crystal; method; linear pressure coefficient of Eg [meV/GPa]; calculated dE_g/d ln V [eV]; calculated volume deformation potential of the minimum direct band gap [eV]; bulk modulus −V(∂P/∂V) [GPa]
YSAG (Y3Sc2Al3O12); DFT (r2SCAN); 22.0; -3.77; -3.77; 171